Calculated properties

diamond cubic Si (Fd-3m), interstitial Mn, charge +1, spin 2, about C3v symmetry, nucleus: Si with 4 Si at 2.35 to 2.36 Å, 4.75 Å from the atom with the most spin by HSE06 → net spin on the atom (in its Voronoi cell) 0.006 electrons, net s spin on the atom (in its PAW sphere) -0.001 electrons, net p spin on the atom (in its PAW sphere) 0.001 electrons, net d spin on the atom (in its PAW sphere) 0.001 electrons